Computed values

Sc2ZnZr [P4/mmm, tetragonal] was studied in DFT (PBEsol), where its lowest optical phonon at the zone centre (negative if imaginary) equals 124.1 cm⁻¹.
Within rev-vdW-DF2, β-molybdenum monoboride [Cmcm, orthorhombic] is found to have a lowest optical phonon at the zone centre (negative if imaginary) of 190.8 cm⁻¹.
Ni2Sn [Fd-3m] was studied in SevenNet-l3i5 (machine-learned potential), where its lowest optical phonon at the zone centre (negative if imaginary) equals -63.43 cm⁻¹.
AgLiO4S [I-4, tetragonal] was studied in PBEsol+D3, where its lowest optical phonon at the zone centre (negative if imaginary) equals 59.00 cm⁻¹.
HfS6Ti2 [P-31m, trigonal] (ε_biax = -1.5% in the (0001) plane) was studied in vdW-DF-cx, where its lowest optical phonon at the zone centre (negative if imaginary) equals 76.96 cm⁻¹.
ordered In0.8Ga0.2As0.6Sb0.4 [R3m, rhombohedral] (ε_biax = +0.5% in the (11-20) plane) was studied in SOGGA, where its lowest optical phonon at the zone centre (negative if imaginary) equals 25.75 cm⁻¹.
AgAuCu4 [F-43m, cubic] (same cell size and shape as AuCu4In) was studied in DFT (PBEsol), where its lowest optical phonon at the zone centre (negative if imaginary) equals 63.23 cm⁻¹.
chalcopyrite copper gallium telluride (uniaxial ε_[110] = +3%, ε⊥ = 0) was studied in MACE-MPA-0+D3(BJ) (machine-learned potential), where its lowest optical phonon at the zone centre (negative if imaginary) equals 58.96 cm⁻¹.
As4S5 [P21] (on the lattice of P4S5) was studied in rVV10, where its lowest optical phonon at the zone centre (negative if imaginary) equals 34.41 cm⁻¹.
CrB-type calcium monosilicide [Cmcm, orthorhombic] (-3% [100] uniaxial strain) was studied in SevenNet-0 (machine-learned potential), where its lowest optical phonon at the zone centre (negative if imaginary) equals 125.5 cm⁻¹.
Within PET-MAD-S 1.6 (machine-learned potential), ordered InP0.8Sb0.2 [Imm2, orthorhombic] is found to have a lowest optical phonon at the zone centre (negative if imaginary) of 44.52 cm⁻¹, a mean lattice thermal conductivity at 300 K of 15.89 W/(m K) and a mean lattice thermal conductivity at 300 K with a single isotope of each element of 15.97 W/(m K).
Within DFT (PBEsol), HfTiCu [I4mm] (+3% uniaxial strain along [100], other dimensions held) is found to have a lowest optical phonon at the zone centre (negative if imaginary) of 132.3 cm⁻¹.
Mg3MoN4 [Pmn21, orthorhombic] was studied in hybrid DFT (HSE06), where its lowest optical phonon at the zone centre (negative if imaginary) equals 151.2 cm⁻¹.
AgEuFSe [P4/nmm, tetragonal] was studied in DFT (PBEsol), where its lowest optical phonon at the zone centre (negative if imaginary) equals 48.18 cm⁻¹.
As2BaPd2 [P4/mmm, tetragonal] was studied in DFT (PBEsol), where its lowest optical phonon at the zone centre (negative if imaginary) equals 81.00 cm⁻¹, its resistivity from phonons at 300 K (in the basal plane) equals 33.74 μΩ cm, its resistivity from phonons at 300 K (along c) equals 68.63 μΩ cm, its electron-phonon coupling constant λ equals 0.711 and its electrons' mean free path at 300 K equals 5.848 nm.
AlAsCa [I4/mmm, tetragonal] was studied in DFT (r2SCAN), where its lowest optical phonon at the zone centre (negative if imaginary) equals 38.78 cm⁻¹.
Within DFT (PBEsol), ordered Cd0.8Zn0.2S0.8Te0.2 [I-4m2, tetragonal] is found to have a lowest optical phonon at the zone centre (negative if imaginary) of 28.27 cm⁻¹, a mean lattice thermal conductivity at 300 K of 3.522 W/(m K), a lattice thermal conductivity across the c axis at 300 K of 4.269 W/(m K) and a mean lattice thermal conductivity at 300 K with a single isotope of each element of 3.604 W/(m K).
SnBr4 (tin(IV) bromide) [I-42m, tetragonal] was studied in r²SCAN+D3(BJ), where its lowest optical phonon at the zone centre (negative if imaginary) equals 40.12 cm⁻¹.
Within DFT (PBEsol), AlMo [Pmma, orthorhombic] is found to have a lowest optical phonon at the zone centre (negative if imaginary) of 46.79 cm⁻¹.
Within SevenNet-l3i5 (machine-learned potential), Heusler HfPd2Sn [Fm-3m, cubic] (ε_biax = -0.8% in the (001) plane) is found to have a lowest optical phonon at the zone centre (negative if imaginary) of 58.12 cm⁻¹.
Within DFT (r2SCAN), AgLiMoO4 [I-4, tetragonal] is found to have a lowest optical phonon at the zone centre (negative if imaginary) of 72.93 cm⁻¹, a mean electronic relative permittivity of 3.312, a long-wavelength refractive index (mean over directions) of 1.820 and a birefringence (extraordinary less ordinary index) of 0.110.
Cd4Mg2S3Se3 [P3m1, trigonal] was studied in PET-MAD-S 1.6 (machine-learned potential), where its lowest optical phonon at the zone centre (negative if imaginary) equals 25.20 cm⁻¹.
AgAt4In [I-4, tetragonal] (ε_biax = +0.8% in the (001) plane) was studied in DFT (r2SCAN), where its lowest optical phonon at the zone centre (negative if imaginary) equals 20.73 cm⁻¹, its mean electronic relative permittivity equals 4.921 and its long-wavelength refractive index (mean over directions) equals 2.218.
Within DFT (r2SCAN), AuAgBr6 [R-3] is found to have a lowest optical phonon at the zone centre (negative if imaginary) of 44.95 cm⁻¹.